Calculated properties

When those unreacted O-H bonds that were held in place (5 per cell) around the step O-H* + BCl3 → O-BCl2* + HCl on hydroxylated α-cristobalite SiO2(101) (single silanols, 4.9 OH/nm²) (1.6 nm² surface cell) is calculated with finite-field PBEsol (remark: not checked against measurements; the product may have lower forms; each bond is taken as a local mode), the total integrated IR intensity of their stretching bands after the step (out-of-plane polarization) is 39 km/mol.